{"formula": "monoclinic HfO2", "sg": "P21/c", "case": "interstitial Ag, charge 0, spin 1/2, about C1 symmetry", "xc": "r2SCAN on HSE06 geometries", "remark": "this charge is never the stable one", "total spin-up minus spin-down population of the Ag atoms [electrons]": 0.21, "total spin-up minus spin-down population of the Hf atoms [electrons]": 0.39, "total spin-up minus spin-down population of the O atoms [electrons]": 0.40}
{"formula": "beta-Si3N4", "sg": "P63/m", "case": "interstitial Ag, charge 0, spin 1/2, about C3h symmetry", "xc": "PBEsol on HSE06 geometries", "total spin-up minus spin-down population of the Ag atoms [electrons]": 0.39, "total spin-up minus spin-down population of the N atoms [electrons]": 0.48, "total spin-up minus spin-down population of the Si atoms [electrons]": 0.13}